Computed values

With HSE06 ΔSCF on r2SCAN geometries, we obtain for an O atom (of a hydroxyl; neighbours Ga at 1.98 Å (which has 5 O), Zn at 2.04 Å (5 O), Ga at 2.26 Å (5 O); H at 0.967 Å; 0.97 Å from the defect) at interstitial H (charge +1; as a hydroxyl; nearest metals Zn at 2.4 Å, Ga at 2.6 Å, Ga at 2.6 Å, In at 3.1 Å and Zn at 3.2 Å) in low-density a-InGaZnO4 (ρ = 5.53 g/cm³) (remark: a learned potential made the glass; without the cell's charged background, about 0.2 eV higher per unit of positive charge) a ΔE_B(O 1s) with respect to the pristine-film O average of 1.81 eV.